DFT results

Task: estimate the SCAN+rVV10 result for the (10-10) facet of YScPt in P-62m, No. 189 (d_slab = 18.3 Å).
Answer: calculated VBM–CBM gap 0.00 eV

Q: What does DFT (PBEsol) give for Co-site Fe (Fe_Co) (next to 9 Co and 3 Ru) in Ru₂Co₅Ni₃ in P3m1, No. 156 (doped with 6.67% iron)?
A: The unit-cell edge length a is 2.536 Å, the lattice constant c is 19.99 Å, the doped-site bond distance d_avg, averaged over the 12 nearest neighbours is 2.506 Å and the relative change in volume per atom is 0.129 %.

Task: estimate the DFT (PBEsol) result for Si-site Ag (Ag_Si) in stannite-type Cu₂HgSiTe₄ (1/5 substitution).
Answer: energy of substitution 0.72 eV

Task: estimate the vdW-DF3-opt2 result for the (101) facet of Zr₄NiBi₂ in I4/mcm, No. 140 (d_slab = 11.5 Å).
Answer: E_vac − E_F 3.75 eV

Task: estimate the DFT (PBEsol) result for the (100) facet of Zn₂Sn₂GeO₈ in C2/m, No. 12 (d_slab = 10.4 Å).
Answer: mean NN distance 1.939 Å, slab thickness between the outermost nuclei 8.716 Å and shortest interatomic distance d_min 1.873 Å

Task: estimate the DFT (LDA) result for the (100) facet of Ba₂IrO₄ in I4/mmm, No. 139 (d_slab = 4.0 Å) (remark: doubtful: it includes the strain energy of another functional's geometry).
Answer: E_surf 1.10 J/m²

Q: What does DFT (PBEsol) give for the (100) facet of NdY₃S₆ in P2₁/m, No. 11 (d_slab = 10.3 Å)?
A: The E_surf is 0.99 J/m².

Task: estimate the vdW-DF-C09 result for Cs₃RbOBr₂ in Immm, No. 71 (remark: doubtful: it includes the strain energy of another functional's geometry).
Answer: ΔH_mix relative to Rb₄OBr₂ (I4/mmm) and Cs₄OBr₂ (I4/mmm) -12.40 meV per atom

Task: estimate the WC result for the (101) facet of La₆Sn₃O₂ in I4/mmm, No. 139 (d_slab = 14.3 Å).
Answer: DOS within ~0.2 eV of E_F 0.759 states/eV per atom

Task: estimate the DFT (PBEsol) result for MnIr₂Al₃ in P4/mmm, No. 123.
Answer: DOS within ~0.2 eV of E_F 0.448 states/eV per atom, spin polarisation near the Fermi level -72.96 %, Voigt–Reuss–Hill shear modulus 115.0 GPa, isotropic Young's modulus in the Voigt–Reuss–Hill (VRH) scheme 290.8 GPa, single-crystal elastic constant C11 352.0 GPa and single-crystal elastic constant C12 155.1 GPa

Q: What does DFT (r2SCAN) give for Nb₂Ir₉Rh in P4/mmm, No. 123?
A: The DOS within ~0.4 eV of E_F is 0.739 states/eV per atom.

Q: What does DFT (LDA) give for Ta-site Mo (Mo_Ta) in TaZnAl₂ in P4/mmm, No. 123 (1/8 substitution) (remark: doubtful: it includes the strain energy of another functional's geometry)?
A: The energy of substitution is 0.34 eV.

Task: estimate the DFT (PBEsol) result for ordered AgAlS₁.₅Se₀.₅ in C2, No. 5.
Answer: calculated largest eigenvalue gap in the neighborhood of the Fermi level 1.617 eV and calculated energy of the lowest unoccupied state relative to the highest occupied state 1.617 eV

Q: What does DFT (r2SCAN) give for Si-site Al (Al_Si) (site 3 of 6) in GeSi₃C in R3m, No. 160 (1/18 substitution)?
A: The unit-cell edge length a is 3.576 Å, the lattice constant c is 45.43 Å, the doped-site bond distance d_avg, averaged over the 4 nearest neighbours is 2.352 Å and the relative change in volume per atom is 0.558 %.

Q: What does PBEsol+DMFT give for Ti substituting for Ga in GaS in R-3m (12.5% Ti)?
A: The largest long-lived d-shell local moment in the paramagnetic state is 0.892 Bohr magnetons and the largest instantaneous d-electron local moment is 1.562 Bohr magnetons.

Task: estimate the DFT (LDA) result for As-site Ge (Ge_As) in InB₂P₂As in P3m1, No. 156 (1/4 substitution) (remark: doubtful: it includes the strain energy of another functional's geometry).
Answer: energy of substitution -0.10 eV

Q: What does DFT (r2SCAN) give for the (001) facet of Ba₂Sr₈Mg in C2/m, No. 12 (d_slab = 8.7 Å)?
A: The E_vac − E_F is 2.68 eV.

Q: What does DFT (r2SCAN) give for the (001) facet of Hf₂CoNi₆ in C2/m, No. 12 (d_slab = 5.9 Å)?
A: The magnetic moment per atom is 0.23 μB/atom.

Q: What does HSEsol give for the (100) surface of α-WB in I41/amd (7.8 Å film)?
A: The E_vac − E_F is 4.74 eV.

Q: What does hybrid DFT (HSE06) give for the (0001) facet of Ni3Ti-type TiPt₃ (d_slab = 4.5 Å)?
A: The calculated VBM–CBM gap is 0.00 eV.

Task: estimate the vdW-DF-cx result for Cd-site Ga (Ga_Cd) in KNaCdSnS₄ in I-4, No. 82 (1/4 substitution).
Answer: energy of substitution 0.87 eV

Q: What does hybrid DFT (HSE06) give for the (010) facet of LuBiO₄ in C2/c, No. 15 (d_slab = 5.5 Å)?
A: The E_surf is 1.16 J/m².

Task: estimate the MS1 result for Al-site Cd (Cd_Al) (site 2 of 2) in NbNiAl₂ in I-4m2, No. 119 (doped with 25% cadmium).
Answer: DOS within ~0.4 eV of E_F 0.711 states/eV per atom

Task: estimate the HISS result for a (100) film of HfZrTa2Si2 (about 8 Å thick).
Answer: DOS within ~0.2 eV of E_F 0.621 states/eV per atom